Computed values

Formula & Case & Functional & Shortest Al–Rh bond length between adsorbate and surface [Å] & Shortest Al_ads–Al_surf distance [Å] & Shortest H–Rh bond length between adsorbate and surface [Å] & Intramolecular Al–C bond length of the adsorbed species [Å] & Intramolecular Al–H bond length of the adsorbed species [Å] \\
\hline
AlH(CH₃)₂ on Al/Rh-terminated RhAl(110) with 3.0 preadsorbed PF₃ per nm² & 1.01 nm² of surface per periodic cell & rev-vdW-DF2 & 2.55 & 3.06 & 1.65 & 1.98 & 2.01 \\